{"compound": "alpha-quartz SiO2", "space_group": "P3221", "system": "Fe on Si's site, charge -2, spin 2, about C2 symmetry, nucleus: Fe with 4 O at 1.95 Å, part of the defect and with the most spin", "method": "DD-PBE0 on HSE06 geometries", "remark": "transition-metal guests' couplings missed their lab check; the orbital term is left out, and may be large", "isotropic ⁵⁷Fe hyperfine coupling constant A_iso [MHz]": -21.5, "iron-57 axial hyperfine constant (A∥ − A_iso)/2 [MHz]": 6.09}
{"compound": "β-Si3N4(0001) surface terminated with 6.0 OH nm⁻² and 6.0 NH nm⁻²", "system": "(1-ethyl-1,4-cyclohexadiene)(ethylbenzene)ruthenium adsorbed, in-plane cell area 1.50 nm²", "method": "transition-state theory on ωB97M-V//r²SCAN+rVV10", "remark": "not checked against measurements; the slab has a lower form", "Arrhenius desorption activation energy of the intact molecule at 250 °C [eV]": 0.90, "log10(k_des/s⁻¹) for molecular desorption at 150 °C": 7.6, "log10(k_des/s⁻¹) for molecular desorption at 250 °C": 9.7, "log10(k_des/s⁻¹) for molecular desorption at 350 °C": 11.1, "log10(k_des/s⁻¹) for molecular desorption at 450 °C": 12.1}
{"compound": "gaseous InCl(NEtMe)", "system": "name: chloro(ethylmethylamido)indium", "method": "B2GP-PLYP-D3(BJ)//ωB97X-D3(BJ)", "remark": "not checked against measurements; the ion is at best metastable", "adiabatic ionization energy (AIE) including structural rearrangement of the cation [eV]": 6.95}
{"compound": "dissociation of SbF⁻ into Sb and F⁻ in the gas phase", "method": "ωB97M-V//ωB97X-D3(BJ)", "remark": "not checked against measurements", "D(0 K) [eV]": 2.15}
{"compound": "adsorbate-free Au(111) surface", "system": "ordered monolayer of the phosphonic acid C12H27O3P (R-PO(OH)2 → RPO3H* + ½ H2, R = dodecyl), 3.43 molecules/nm², 1 per cell", "method": "rev-vdW-DF2", "remark": "without the herringbone reconstruction", "number of gauche dihedrals in the tail chains [per cell]": 0, "⟨N_bonds⟩ (molecule–surface) [per molecule]": 2, "average adsorbate–substrate bond length d(O–Au) [Å]": 2.29}
{"compound": "GaSb-I", "system": "point defect Mo_i", "method": "r²SCAN+rVV10", "nearest-neighbour Mo–Ga distance, charge state +1 [Å]": 2.59, "nearest-neighbour Mo–Ga distance, charge state 0 [Å]": 2.60}
{"compound": "the reaction CH3NCH2* → CH3NCH* + H* on Si/Ti-terminated Ti5Si3(0001)", "method": "optB88-vdW//rev-vdW-DF2", "remark": "the same calculation in rev-vdW-DF2 missed its lab check; the program warned about an electronic state", "forward activation barrier from the adsorbed reactant [eV]": 0.41, "transition-state energy referenced to the vapour-phase reactant [eV]": -2.38}
{"compound": "amorphous In-Ga-Zn oxide (In:Ga:Zn = 1:3:2)", "system": "O atom (bonded to 1 In, 1 Ga and 1 Zn; 3.87 Å from the defect) at interstitial H (charge -1; as a hydroxyl; nearest metals Ga at 2.3 Å, Zn at 2.6 Å, Ga at 2.7 Å, Zn at 2.9 Å and Zn at 3.3 Å)", "method": "r2SCAN", "remark": "such values missed their lab check; a learned potential made the glass; metals trap two of the electrons, and in HSE06 such forms are almost never as stable as charge +1", "¹⁷O NMR quadrupolar coupling parameter C_Q [MHz]": 5.39, "quadrupolar asymmetry": 0.26}
{"compound": "amorphous phase of In-Ga-Zn-O with 1:1:4 cation stoichiometry", "system": "Ga atom (bonded to 4 O; to 5 O without the defect; 2.28 Å from the defect) at an O vacancy (charge +2; the missing O was bonded to 1 In, 1 Ga and 2 Zn; nearest metals Zn at 1.7 Å, Zn at 2.1 Å, Ga at 2.3 Å, In at 2.7 Å and Zn at 3.1 Å)", "method": "r2SCAN", "remark": "such values missed their lab check; a learned potential made the glass; the sign means little, as η is near 1", "C_Q(⁷¹Ga) [MHz]": -20.8, "quadrupolar asymmetry": 0.92}
{"compound": "amorphous AlOF", "system": "reaction Al(py)* + 3 F* → Al vacancy + AlF3(py)(g) (py = pyridine) at a top Al atom (originally bonded to 4 F and 2 O), in a rebuilt form of the surface, 1.39 nm² cell", "method": "rev-vdW-DF2//r²SCAN+rVV10", "remark": "not checked against measurements; a state may be metastable; one site of one small amorphous model", "desorption energy of the volatile etch product [eV]": 4.18}
{"compound": "hydroxylated m-HfO2(-111) surface (OH coverage: 2.3 nm⁻² terminal, 2.3 nm⁻² bridging)", "system": "band of the skeletal bend at Si bonded to two C, N and O (the lower in wavenumber of 2 such; 2 modes per cell) at the reacting site after the step O-H* + SiMe2(NMe2)2 → O-SiMe2(NMe2)* + HNMe2, 1.3 nm² per periodic cell", "method": "r²SCAN+rVV10", "remark": "such values missed their lab check in r2SCAN+rVV10; the product may have lower forms; less sure, as it couples to atoms that were held", "ω_harm (intensity-weighted mean) [cm^-1]": 367, "harmonic frequency with H replaced by D [cm^-1]": 335}
{"compound": "antiparallel bilayer SnSe2 sliding from AbC AcB to AbC BaC stacking", "system": "under a normal load of 8 GPa, stacking sequence read from the bottom, uppercase = anion", "method": "optB86b-vdW", "remark": "not checked against measurements; sensitive to the choice of valence shells", "barrier height along the sliding path [meV per unit cell]": 100.03, "sliding energy barrier per unit area [meV Å⁻²]": 7.870, "interlayer shear strength [MPa]": 1775}